Simulation summary

With HSE06 hybrid DFT, we obtain for the (110) surface of SnSiGe2 in Imm2 (11.8 Å film, hydrogen-capped) an ionization energy of 4.80 eV.
With HISS, we obtain for a (100)-oriented surface of GaAlNAs in No. 31 (3.5 Å thick) an electron affinity χ of 3.20 eV.